## monoclinic hafnium oxide (space group P2_1/c), interstitial Ti, charge +3, spin 1/2, about C1 symmetry, nucleus: Hf with 7 O at 2.00 to 2.29 Å, 3.17 Å from the atom with the most spin
DD-PBE0 on HSE06 geometries results
remark: hardly checked against measurements for such a metal; the isotropic part lacks core polarization
isotropic hyperfine coupling constant of ¹⁷⁷Hf: 10.9 MHz
b(¹⁷⁷Hf) in A∥ = a + 2b: 0.39 MHz